Calculated properties

tungsten molybdenum rhenium telluride (WMo2ReTe8) (Pmm2, orthorhombic) by r2SCAN meta-GGA (remark: doubtful: it includes the strain energy of another functional's geometry) => E_f -0.15 eV atom⁻¹
lead manganese nitride (Pb2MnN2) (I4/mmm, tetragonal) by PET-OMat-S (machine-learned potential) (remark: doubtful: it includes the strain energy of another functional's geometry) => E_f 0.56 eV atom⁻¹
ScAlN2 (R-3m) by DFT (PBEsol) (remark: doubtful: it includes the strain energy of another functional's geometry) => E_f -1.63 eV atom⁻¹
inverse spinel magnesium indium oxide (Imma, orthorhombic) by vdW-DF => E_f -2.00 eV atom⁻¹
TaMoCN (P-6, hexagonal) by PET-OMat-S (machine-learned potential) => E_f -0.42 eV atom⁻¹
AlBP2 (P1), P1 order by DFT (PBEsol) => E_f -0.24 eV atom⁻¹
Zr2V (P-6m2) by PW91 => E_f 0.25 eV atom⁻¹
ordered InSb0.6As0.4 (I-4m2, tetragonal) by PET-OMat-S (machine-learned potential) => E_f -0.15 eV atom⁻¹
LaAlTa2S8 (C2) by DFT (PBE) => E_f -1.06 eV atom⁻¹
yttrium aluminum gallium nitride (YAl3Ga2N6) (P3m1, trigonal) by PET-MAD-S 1.6 (machine-learned potential) => E_f -1.00 eV atom⁻¹
gold niobium selenide (Au3NbSe4) (P-43m, cubic) by PET-OMAD-S (machine-learned potential) => E_f -0.29 eV atom⁻¹
LuAP (LuAlO3) (I4/mcm, tetragonal) by WC (remark: doubtful: it includes the strain energy of another functional's geometry) => E_f -3.27 eV atom⁻¹
Ru-Fe-Ni-Al compound RuFeNiAl (F-43m, cubic) by DFT (PBE) => E_f -0.31 eV atom⁻¹
ordered Ta0.5Nb0.5Sb (Cc, monoclinic) by PET-OMat-S+D3(BJ) (machine-learned potential) => E_f -0.08 eV atom⁻¹
K2SnBrClI4 (I4mm, tetragonal) by PET-MAD-S 1.6 (machine-learned potential) => E_f -1.28 eV atom⁻¹
anatase TiO2 (I41/amd) by vdW-DF-cx => E_f -3.31 eV atom⁻¹; vs measured: formation enthalpy = -224.6 kcal/mol (anatase, 298 K)
ordered CsAgSi0.5Ge0.5O3 (C2, monoclinic) by DFT (PBEsol) => E_f -1.56 eV atom⁻¹
Ba2Ag2CSe (P-6m2, hexagonal) by PET-OMAD-S (machine-learned potential) => E_f -0.06 eV atom⁻¹
Ba-Al-Ga compound BaAlGa (P-6m2, hexagonal) by PET-MAD-S 1.6 (machine-learned potential) => E_f -0.44 eV atom⁻¹
Ag3Zn3AlSn (Pm) by DFT (PBEsol) => E_f 0.03 eV atom⁻¹
SnPtS4 (P3m1) by DFT-LDA (remark: doubtful: it includes the strain energy of another functional's geometry) => E_f -0.51 eV atom⁻¹
MgCd7O8 (Pm) by DFT (PBEsol) => E_f -1.21 eV atom⁻¹
MgCu2-type SrAl2 (Fd-3m) by PET-OMat-S (machine-learned potential) => E_f -0.27 eV atom⁻¹
bismuth vanadium sulfide (BiVS4) (P-6m2, hexagonal) by MACE-MPA-0 (machine-learned potential) (remark: doubtful: it includes the strain energy of another functional's geometry) => E_f -0.19 eV atom⁻¹
Hg4TeSeS2 (Fmm2) by DFT (PBE) (remark: doubtful: it includes the strain energy of another functional's geometry) => E_f 0.16 eV atom⁻¹
MnAsS (Pnma, orthorhombic) by DFT (PBE) (remark: not the ground state) => E_f -0.28 eV atom⁻¹
ordered Hf0.25Zr0.5Ti0.25O2 (C222, orthorhombic) by DFT (PBE) (remark: doubtful: it includes the strain energy of another functional's geometry) => E_f -3.36 eV atom⁻¹
W2CSi (R-3m, rhombohedral) by DFT (PBEsol) => E_f 0.04 eV atom⁻¹
Fe6AlPN2 (I-42m, tetragonal) by DFT (PBEsol) => E_f -0.40 eV atom⁻¹
Ba3ReH7 (P63/mmc) by PET-OMAD-S+D3(BJ) (machine-learned potential) => E_f -0.42 eV atom⁻¹
ordered PbS0.25Se0.25Te0.5 (Fmmm, orthorhombic) by DFT (PBE) => E_f -0.46 eV atom⁻¹
ordered Ba0.5Sr0.5HfO3 (Pmm2, orthorhombic) by DFT (PBEsol) => E_f -3.47 eV atom⁻¹